Simulation summary

We ran HSE06 + one-dimensional multiphonon theory on a complex of a H interstitial and an O interstitial in 4H-silicon carbide (net spin 1 μB at charge 0 and 0 μB at charge -1, in a metastable form at charge 0) (remark: one charge is never the lowest (negative U); other routes probably dominate; such values missed their lab check badly, and real capture can be far faster) and found that its direct multiphonon-emission cross section for conduction-band electron capture at 300 K, q = 0 is 6.9e-21 cm², its direct multiphonon-emission cross section for conduction-band electron capture at 150 K, q = 0 is 5.7e-21 cm², its direct multiphonon-emission cross section for conduction-band electron capture at 450 K, q = 0 is 1.6e-20 cm², its direct multiphonon rate coefficient for electron capture at T = 300 K into the defect with initial charge q = 0 is 1.4e-13 cm³/s and its activation energy of the electron capture cross-section near 300 K, charge state 0 is 0.03 eV. When a complex of a substitutional Ta impurity at the Hf site and a H interstitial in HZO (space group No. 7) (net spin 0 μB at charge +2 and 1 μB at charge +1) is calculated with DD-r²SCAN + one-dimensional multiphonon theory with HSE06 coupling (remark: one charge is never the lowest (negative U); the pair isn't bound at some charges; from an extrapolated curve; near or past the s-wave limit, so it only shows fast capture; such values missed their lab check badly, and real capture can be far faster), the direct multiphonon-emission cross section for conduction-band electron capture at 300 K, q = +2 is 1.1e-14 cm². When a substitutional Ge impurity at the Al site in α-aluminum oxide (space group No. 167) (net spin 0 μB at charge -1 and 1 μB at charge -2) is calculated with HISS + one-dimensional multiphonon theory with HSE06 coupling (remark: one charge is never the lowest (negative U); other routes probably dominate; such values missed their lab check badly, and real capture can be far faster), the direct multiphonon-emission cross section for conduction-band electron capture at 300 K, q = -1 is 1.5e-21 cm². We ran r²SCAN + one-dimensional multiphonon theory with HSE06 coupling on a complex of a substitutional C impurity at the O site and a substitutional Si impurity at the Hf site in monoclinic hafnia (on the O site with 4 Hf neighbours at a mean 2.20 Å, net spin 0 μB at charge 0 and 1 μB at charge -1) (remark: it has rearranged away from the named sites; one charge is never the lowest (negative U); a lower electronic state was found; one vibration describes it poorly; from an extrapolated curve; such values missed their lab check badly, and real capture can be far faster) and found that its direct multiphonon-emission cross section for conduction-band electron capture at 300 K, q = 0 is 7e-15 cm². We ran HISS + one-dimensional multiphonon theory with HSE06 coupling on a complex of a substitutional F impurity at the N site and a substitutional Sc impurity at the Ga site in wurtzite gallium nitride (net spin 1 μB at charge +1 and 0 μB at charge 0) (remark: one charge is never the lowest (negative U); it has rearranged away from the named sites; near or past the s-wave limit, so it only shows fast capture; such values missed their lab check badly, and real capture can be far faster) and found that its direct multiphonon-emission cross section for conduction-band electron capture at 300 K, q = +1 is 1e-12 cm². We ran HSE06 + one-dimensional multiphonon theory on a substitutional Se impurity at the O site in monoclinic zirconium dioxide (on the O site with 3 Zr neighbours at a mean 2.09 Å, net spin 0 μB at charge +2 and 1 μB at charge +1, in a metastable form at charge +2) (remark: it has rearranged away from the named sites; one charge is never the lowest (negative U); from an extrapolated curve; other routes probably dominate; depends on where the coupling is taken; such values missed their lab check badly, and real capture can be far faster) and found that its direct multiphonon-emission cross section for conduction-band electron capture at 300 K, q = +2 is 1.2e-15 cm², its direct multiphonon-emission cross section for conduction-band electron capture at 150 K, q = +2 is 1.5e-15 cm², its direct multiphonon-emission cross section for conduction-band electron capture at 450 K, q = +2 is 1.3e-15 cm², its direct multiphonon rate coefficient for electron capture at T = 300 K into the defect with initial charge q = +2 is 8.2e-09 cm³/s and its activation energy of the electron capture cross-section near 300 K, charge state +2 is 0.00 eV. We ran DD-r²SCAN + one-dimensional multiphonon theory with HSE06 coupling on a complex of a substitutional C impurity at the O site and an O vacancy in beta-gallium(III) oxide (on the O site with 4 Ga neighbours at a mean 2.01 Å and the O site with 3 Ga neighbours at a mean 1.87 Å, net spin 1 μB at charge +3 and 0 μB at charge +2) (remark: one charge is never the lowest (negative U); the pair isn't bound at some charges; other routes probably dominate; depends on where the coupling is taken; such values missed their lab check badly, and real capture can be far faster) and found that its direct multiphonon-emission cross section for conduction-band electron capture at 300 K, q = +3 is 8.7e-24 cm².